Computed values

PBEsol run on Cu2CdSiSe4 [I-4, No. 82], +2.4% (001) biaxial strain, out-of-plane dimension fixed (remark: doubtful: the gap is so narrow that the bands may be inverted) finished: electron effective mass = 0.05 mₑ
PBEsol run on K4CdAs2 [R-3m, No. 166] finished: electron effective mass = 0.23 mₑ
LAK run on Nb2O5 [Pmmn] finished: electron effective mass = 0.78 mₑ; vs measured: Nb2O5 (α): electron mass 4 m_e (oxygen-deficient, n-type, Seebeck effect)
AM05 run on SrBi2Ta2O9 [I4/mmm], at 4 GPa finished: electron effective mass = 0.40 mₑ
PBE run on ordered Ge2.5Si0.5N4 [I-4, No. 82] finished: electron effective mass = 0.26 mₑ
rVV10 run on Ga2AlBP4 [Pmm2, No. 25] finished: electron effective mass = 0.33 mₑ
LDA run on Na2O [Pnma], +3% uniaxial strain along [100] finished: electron effective mass = 0.27 mₑ
PBEsol run on ScGaAlN3 [Cc] finished: electron effective mass = 1.12 mₑ